At the DD-PBE0 level, hydrogen interstitial in a-InGaZnO4 (number of atoms: 168, sample index: 4, Fermi level: CBM, reference: ½H2) (remark: a learned potential made the glass; the activation energy is too high, to judge by measurements; the highest saddle's energy is only estimated) shows a ΔE_f(min) + ΔE_m(long-range) for charge state +1 of 0.79 eV.

According to DFT (r2SCAN), interstitial hydrogen in amorphous indium gallium oxide (In:Ga = 1:1) (number of atoms: 180, sample index: 6, Fermi level: CBM, reference: ½H2) (remark: a learned potential made the glass; the activation energy is too high, to judge by measurements) has a ΔE_f(min) + ΔE_m(long-range) for charge state +1 of 0.30 eV.

According to hybrid DFT (HSE06), oxygen vacancy in amorphous indium–gallium–zinc oxide (In:Ga:Zn atomic ratio 3:1:1) (number of atoms: 168, sample index: 6, Fermi level: CBM, reference: ½O2) (remark: a learned potential made the glass; not checked against measurements) has a ΔE_f(min) + ΔE_m(long-range) for charge state +2 of 3.34 eV.

At the DFT (r2SCAN) level, interstitial H in amorphous Ga-Zn oxide (Ga:Zn = 2:1) (168-atom sample no. 2, Fermi level at the conduction band minimum, against ½H2) (remark: a learned potential made the glass; the activation energy is too high, to judge by measurements) shows a ΔE_f(min) + ΔE_m(long-range) for charge state +1 of 0.43 eV.

At the HISS level, an O vacancy in amorphous In-Ga oxide (In:Ga = 1:5) (180-atom sample no. 4, Fermi level at the conduction band minimum, against ½O2) (remark: a learned potential made the glass; not checked against measurements; corrected for the glass's own relaxation) shows a ΔE_f(min) + ΔE_m(long-range) for charge state +2 of 5.37 eV.

According to HISS, interstitial H in amorphous In-Ga-Zn oxide (In:Ga:Zn = 2:1:3) (mean over samples, Fermi level at the conduction band minimum, against ½H2) (remark: a learned potential made the glass; the activation energy is too high, to judge by measurements) has a ΔE_f(min) + ΔE_m(long-range) for charge state +1 of 0.46 eV.

At the DD-PBE0 level, oxygen vacancy in amorphous indium–gallium–zinc oxide (In:Ga:Zn atomic ratio 1:3:6) (number of atoms: 154, sample index: 6, Fermi level: CBM, reference: ½O2) (remark: a learned potential made the glass; not checked against measurements; corrected for the glass's own relaxation) shows a ΔE_f(min) + ΔE_m(long-range) for charge state +2 of 4.65 eV.

At the DFT (r2SCAN) level, oxygen vacancy in amorphous indium–gallium–zinc oxide (In:Ga:Zn atomic ratio 4:2:3) (number of atoms: 168, sample index: 6, Fermi level: CBM, reference: ½O2) (remark: a learned potential made the glass; not checked against measurements; corrected for the glass's own relaxation) shows a ΔE_f(min) + ΔE_m(long-range) for charge state +2 of 3.02 eV.

At the DFT (r2SCAN) level, an O vacancy in amorphous In-Ga-Zn oxide (In:Ga:Zn = 2:1:2) (161-atom sample no. 1, Fermi level at the conduction band minimum, against ½O2) (remark: a learned potential made the glass; not checked against measurements; corrected for the glass's own relaxation) shows a ΔE_f(min) + ΔE_m(long-range) for charge state +2 of 2.70 eV.

At the HISS level, oxygen vacancy in amorphous indium–gallium–zinc oxide (In:Ga:Zn atomic ratio 5:1:3) (number of atoms: 168, sample index: 1, Fermi level: CBM, reference: ½O2) (remark: a learned potential made the glass; not checked against measurements; a lower path may be missing) shows a ΔE_f(min) + ΔE_m(long-range) for charge state +2 of 3.64 eV.

At the HISS level, O-vacancy defect in an a-In-Zn-O film composition of In:Zn = 5:1 (atomic) (number of atoms: 174, sample index: 5, Fermi level: CBM, reference: ½O2) (remark: a learned potential made the glass; not checked against measurements; corrected for the glass's own relaxation) shows a ΔE_f(min) + ΔE_m(long-range) for charge state +2 of 3.20 eV.

According to DFT (r2SCAN), H_i defect in amorphous In-Ga-Zn oxide, cation ratio In:Ga:Zn = 10:1:1 (number of atoms: 177, sample index: 1, Fermi level: CBM, reference: ½H2) (remark: a learned potential made the glass; the activation energy is too high, to judge by measurements) has a ΔE_f(min) + ΔE_m(long-range) for charge state +1 of -0.27 eV.

At the DD-PBE0 level, oxygen vacancy in amorphous indium–gallium–zinc oxide (In:Ga:Zn atomic ratio 2:3:1) (number of atoms: 174, sample index: 5, Fermi level: CBM, reference: ½O2) (remark: a learned potential made the glass; not checked against measurements) shows a ΔE_f(min) + ΔE_m(long-range) for charge state +2 of 4.52 eV.

At the HSE06 (relaxed in HSE06) level, H_i defect in amorphous In-Ga-Zn oxide, cation ratio In:Ga:Zn = 2:1:1 (number of atoms: 171, sample index: 7, Fermi level: CBM, reference: ½H2) (remark: a learned potential made the glass; the activation energy is too high, to judge by measurements) shows a ΔE_f(min) + ΔE_m(long-range) for charge state +1 of 0.10 eV.

According to DFT (r2SCAN), oxygen vacancy in amorphous indium–gallium–zinc oxide (In:Ga:Zn atomic ratio 1:4:1) (number of atoms: 174, sample index: 1, Fermi level: CBM, reference: ½O2) (remark: a learned potential made the glass; not checked against measurements; corrected for the glass's own relaxation; a lower path may be missing) has a ΔE_f(min) + ΔE_m(long-range) for charge state +2 of 3.99 eV.

At the DD-PBE0 level, O-vacancy defect in an a-Ga-Zn-O film composition of Ga:Zn = 1:1 (atomic) (number of atoms: 162, sample index: 5, Fermi level: CBM, reference: ½O2) (remark: a learned potential made the glass; not checked against measurements; the highest saddle's energy is only estimated; a lower path may be missing) shows a ΔE_f(min) + ΔE_m(long-range) for charge state +2 of 6.20 eV.

According to HISS, oxygen vacancy in amorphous indium–gallium–zinc oxide (In:Ga:Zn atomic ratio 1:1:2) (number of atoms: 162, sample index: 6, Fermi level: CBM, reference: ½O2) (remark: a learned potential made the glass; not checked against measurements) has a ΔE_f(min) + ΔE_m(long-range) for charge state +2 of 4.75 eV.

According to DD-PBE0, oxygen vacancy in amorphous indium–gallium–zinc oxide (In:Ga:Zn atomic ratio 1:1:4) (number of atoms: 156, sample index: 6, Fermi level: CBM, reference: ½O2) (remark: a learned potential made the glass; not checked against measurements; corrected for the glass's own relaxation) has a ΔE_f(min) + ΔE_m(long-range) for charge state +2 of 4.70 eV.

According to HISS, O-vacancy defect in an a-In-Zn-O film composition of In:Zn = 1:1 (atomic) (number of atoms: 162, sample index: 2, Fermi level: CBM, reference: ½O2) (remark: a learned potential made the glass; not checked against measurements; the highest saddle's energy is only estimated) has a ΔE_f(min) + ΔE_m(long-range) for charge state +2 of 3.80 eV.

At the HISS level, H_i defect in amorphous In-Ga-Zn oxide, cation ratio In:Ga:Zn = 1:3:2 (number of atoms: 168, sample index: 7, Fermi level: CBM, reference: ½H2) (remark: a learned potential made the glass; the activation energy is too high, to judge by measurements) shows a ΔE_f(min) + ΔE_m(long-range) for charge state +1 of 1.17 eV.

At the HISS level, H_i defect in amorphous In-Ga-Zn oxide, cation ratio In:Ga:Zn = 1:2:1 (mean over samples, Fermi level at the conduction band minimum, against ½H2) (remark: a learned potential made the glass; the activation energy is too high, to judge by measurements) shows a ΔE_f(min) + ΔE_m(long-range) for charge state +1 of 0.88 eV.

According to hybrid DFT (HSE06), interstitial hydrogen in amorphous indium zinc oxide (In:Zn = 2:1) (number of atoms: 168, sample index: 3, Fermi level: CBM, reference: ½H2) (remark: a learned potential made the glass; the activation energy is too high, to judge by measurements; the highest saddle's energy is only estimated) has a ΔE_f(min) + ΔE_m(long-range) for charge state +1 of -0.18 eV.

According to hybrid DFT (HSE06), interstitial H in amorphous Ga-Zn oxide (Ga:Zn = 1:2) (156-atom sample no. 5, Fermi level at the conduction band minimum, against ½H2) (remark: a learned potential made the glass; the activation energy is too high, to judge by measurements) has a ΔE_f(min) + ΔE_m(long-range) for charge state +1 of 0.87 eV.

At the HISS level, interstitial H in amorphous In-Ga-Zn oxide (In:Ga:Zn = 3:2:1) (174-atom sample no. 1, Fermi level at the conduction band minimum, against ½H2) (remark: a learned potential made the glass; the activation energy is too high, to judge by measurements) shows a ΔE_f(min) + ΔE_m(long-range) for charge state +1 of 0.56 eV.